DFT results

Crystal & Space group & Case & Functional & Remark & Isotropic ⁵¹V hyperfine coupling a [MHz] & Axial ⁵¹V hyperfine coupling b (A∥ = a + 2b) [MHz] \\
\hline
4H-SiC & P63mc & Cl on C's site next to vanadium (V, which isn't a vacancy) on Si's site, 4H polytype, charge -1, spin 3/2, on the hexagonal site of C and the hexagonal site of Si, about Cs symmetry, nucleus: V with 3 C at 1.99 to 2.00 Å and 1 Cl at 2.34 Å, part of the defect and with the most spin & r²SCAN on HSE06 geometries & transition-metal guests' couplings missed their lab check; the orbital term is left out, and may be large & 89.3 & 38.3 \\